{"formula": "amorphous In-Ga-Zn oxide (In:Ga:Zn = 5:1:3)", "case": "O atom (bonded to 3 In; 3.91 Å from the defect) at interstitial H (charge +1; as a hydroxyl; nearest metals Ga at 2.3 Å, In at 2.5 Å, Ga at 2.8 Å, In at 2.9 Å and Zn at 3.0 Å)", "xc": "HSE06 on r2SCAN geometries", "remark": "such values missed their lab check; a learned potential made the glass; includes a lasting rearrangement of the glass", "quadrupole coupling C_Q of ¹⁷O [MHz]": 5.57}
{"formula": "amorphous indium gallium oxide with an atomic In:Ga ratio of 1:2", "case": "O atom (bonded to 1 In and 2 Ga; 3.82 Å from the defect) at interstitial H (charge -1; as a hydroxyl; nearest metals Ga at 2.5 Å, In at 2.7 Å, Ga at 2.8 Å, Ga at 3.0 Å and In at 3.1 Å)", "xc": "r2SCAN", "remark": "such values missed their lab check; a learned potential made the glass; metals trap two of the electrons, and in HSE06 such forms are almost never as stable as charge +1", "quadrupole coupling C_Q of ¹⁷O [MHz]": 5.26, "field-gradient asymmetry η": 0.30}
{"formula": "amorphous In-Ga-Zn oxide (In:Ga:Zn = 3:1:1)", "case": "O atom (neighbours Ga at 1.91 Å (which has 4 O), Zn at 2.05 Å (4 O), In at 2.27 Å (5 O), In at 2.32 Å (5 O); 2.73 Å from the defect) at an O vacancy (charge 0; the missing O was bonded to 3 In; nearest metals In at 1.7 Å, In at 1.9 Å, In at 2.0 Å, In at 3.6 Å and Zn at 3.7 Å)", "xc": "LAK on r2SCAN geometries", "remark": "such values missed their lab check; a learned potential made the glass", "quadrupole coupling C_Q of ¹⁷O [MHz]": 3.47, "field-gradient asymmetry η": 0.55}
{"formula": "glassy In2O3", "case": "O atom (bonded to 4 In; 4.00 Å from the defect) at interstitial H (charge -1; as a hydroxyl; nearest metals In at 2.6 Å, In at 2.7 Å, In at 2.7 Å, In at 2.9 Å and In at 3.5 Å)", "xc": "LAK on r2SCAN geometries", "remark": "such values missed their lab check; a learned potential made the glass; it may ionize in a larger cell; metals trap two of the electrons, and in HSE06 such forms are almost never as stable as charge +1; includes a lasting rearrangement of the glass; the sign means little, as η is near 1", "quadrupole coupling C_Q of ¹⁷O [MHz]": -2.68}
{"formula": "amorphous indium zinc oxide with an atomic In:Zn ratio of 1:1", "case": "O atom (bonded to 3 In and 2 Zn; to 3 In and 1 Zn without the defect; 3.66 Å from the defect) at interstitial H (charge +1; as a hydroxyl; nearest metals Zn at 2.5 Å, Zn at 2.5 Å, Zn at 2.5 Å, In at 2.7 Å and In at 2.8 Å)", "xc": "LAK on r2SCAN geometries", "remark": "such values missed their lab check; a learned potential made the glass; includes a lasting rearrangement of the glass", "quadrupole coupling C_Q of ¹⁷O [MHz]": 2.42}
{"formula": "a-In–Ga–Zn–O with cation ratio In:Ga:Zn = 4:1:1", "case": "O atom (bonded to 3 In and 1 Ga; to 2 In and 1 Ga without the defect; 3.50 Å from the defect) at an O vacancy (charge 0; the missing O was bonded to 4 In; nearest metals In at 1.8 Å, In at 2.1 Å, In at 2.2 Å, In at 2.8 Å and In at 3.5 Å)", "xc": "HSE06 on r2SCAN geometries", "remark": "such values missed their lab check; a learned potential made the glass; includes a lasting rearrangement of the glass", "quadrupole coupling C_Q of ¹⁷O [MHz]": -1.04}
{"formula": "a-In–Ga–Zn–O with cation ratio In:Ga:Zn = 1:3:6", "case": "O atom (bonded to 2 Ga and 2 Zn; 3.87 Å from the defect) at an O vacancy holding one H (charge +1; as H on metal; the missing O was bonded to 1 Ga and 2 Zn; nearest metals Zn at 1.8 Å, Ga at 1.8 Å, Ga at 2.8 Å, Zn at 2.9 Å and Zn at 3.4 Å)", "xc": "r2SCAN", "remark": "such values missed their lab check; a learned potential made the glass", "quadrupole coupling C_Q of ¹⁷O [MHz]": -2.52, "field-gradient asymmetry η": 0.57}
{"formula": "amorphous In-Ga oxide (In:Ga = 1:5)", "case": "O atom (bonded to 1 In and 2 Ga; 2.98 Å from the defect) at an O vacancy holding two H (charge +2; as one H on metal and a hydroxyl; the missing O was bonded to 3 Ga; nearest metals Ga at 1.8 Å, Ga at 2.1 Å, Ga at 2.1 Å, Ga at 3.1 Å and Ga at 3.6 Å)", "xc": "r2SCAN", "remark": "such values missed their lab check; a learned potential made the glass", "quadrupole coupling C_Q of ¹⁷O [MHz]": 6.56, "field-gradient asymmetry η": 0.26}
{"formula": "amorphous In-Ga-Zn oxide (In:Ga:Zn = 3:2:1)", "case": "O atom (bonded to 3 In and 1 Ga at 1.92 to 2.43 Å), defect-free, quenched sample 7", "xc": "LAK on r2SCAN geometries", "remark": "such values missed their lab check; a learned potential made the glass", "quadrupole coupling C_Q of ¹⁷O [MHz]": -2.91}
{"formula": "amorphous Ga-Zn oxide (Ga:Zn = 1:1)", "case": "O atom (bonded to 2 Ga and 1 Zn; 3.35 Å from the defect) at interstitial H (charge +1; as a hydroxyl; nearest metals Ga at 2.4 Å, Zn at 2.7 Å, Ga at 2.8 Å, Zn at 2.8 Å and Ga at 3.4 Å)", "xc": "r2SCAN", "remark": "such values missed their lab check; a learned potential made the glass; the sign means little, as η is near 1", "quadrupole coupling C_Q of ¹⁷O [MHz]": -4.38, "field-gradient asymmetry η": 0.94}
{"formula": "amorphous In-Ga oxide (In:Ga = 2:1)", "case": "O atom (bonded to 1 In and 2 Ga at 1.89 to 2.13 Å), defect-free, quenched sample 6", "xc": "LAK on r2SCAN geometries", "remark": "such values missed their lab check; a learned potential made the glass", "quadrupole coupling C_Q of ¹⁷O [MHz]": 4.52}
{"formula": "amorphous In-Ga-Zn oxide (In:Ga:Zn = 1:1:4)", "case": "O atom (bonded to 1 In and 3 Zn; 3.11 Å from the defect) at an O vacancy (charge +2; the missing O was bonded to 1 In and 2 Zn; nearest metals Zn at 1.9 Å, Zn at 2.2 Å, Zn at 2.6 Å, In at 3.0 Å and In at 3.4 Å)", "xc": "LAK on r2SCAN geometries", "remark": "such values missed their lab check; a learned potential made the glass", "quadrupole coupling C_Q of ¹⁷O [MHz]": -1.62}
{"formula": "a-In–Ga–Zn–O with cation ratio In:Ga:Zn = 2:1:3", "case": "O atom (bonded to 2 In and 1 Zn at 1.93 to 2.14 Å), no defects, quench #3", "xc": "r2SCAN with semicore states", "remark": "such values missed their lab check; a learned potential made the glass", "quadrupole coupling C_Q of ¹⁷O [MHz]": 4.56}
{"formula": "amorphous In-Ga-Zn oxide (In:Ga:Zn = 1:1:2)", "case": "O atom (bonded to 1 In, 1 Ga and 1 Zn; 3.14 Å from the defect) at an O vacancy (charge 0; the missing O was bonded to 2 In and 1 Ga; nearest metals Ga at 1.5 Å, In at 1.7 Å, In at 2.2 Å, Ga at 3.3 Å and Ga at 3.5 Å)", "xc": "HSE06 on r2SCAN geometries", "remark": "such values missed their lab check; a learned potential made the glass", "quadrupole coupling C_Q of ¹⁷O [MHz]": 5.39}
{"formula": "amorphous In-Zn oxide (In:Zn = 1:2)", "case": "O atom (bonded to 3 In; 2.98 Å from the defect) at an O vacancy holding one H (charge +1; as H on metal; the missing O was bonded to 2 In and 2 Zn; nearest metals Zn at 1.9 Å, In at 2.3 Å, Zn at 2.6 Å, In at 2.7 Å and Zn at 3.1 Å)", "xc": "r2SCAN", "remark": "such values missed their lab check; a learned potential made the glass", "quadrupole coupling C_Q of ¹⁷O [MHz]": 4.58, "field-gradient asymmetry η": 0.36}
{"formula": "amorphous gallium zinc oxide with an atomic Ga:Zn ratio of 2:1", "case": "O atom (bonded to 3 Ga; 2.70 Å from the defect) at an O vacancy holding one H (charge +1; as H on metal; the missing O was bonded to 2 Ga and 1 Zn; nearest metals Ga at 1.8 Å, Zn at 2.1 Å, Ga at 2.7 Å, Ga at 3.6 Å and Ga at 3.6 Å)", "xc": "r2SCAN", "remark": "such values missed their lab check; a learned potential made the glass", "quadrupole coupling C_Q of ¹⁷O [MHz]": 6.30, "field-gradient asymmetry η": 0.16}